We ran r2SCAN meta-GGA on Ir1 Rh1 Zr1 in P6_3/mmc and found that its DOS at the Fermi level (SOC included) is 0.55 per eV per atom and its cohesive energy with SOC is 6.53 eV atom⁻¹.

We ran r2SCAN meta-GGA on Ca1 O8 S2 Sr1 in P-3m1 and found that its average volume per atom is 14.8 Å^3/atom.

When Li8NpSe6 in R-3 is calculated with r2SCAN meta-GGA, the splitting between the top valence band and the next same-spin band is 0.00 eV.

When La4 O2 Sb3 Sr2 in I4/mmm is calculated with r2SCAN+rVV10, the shortest La–O bond length is 2.50 angstrom, the shortest Sr–O bond length is 2.54 angstrom, the shortest La–Sb bond length is 3.27 angstrom and the shortest Sr–Sb bond length is 3.40 angstrom.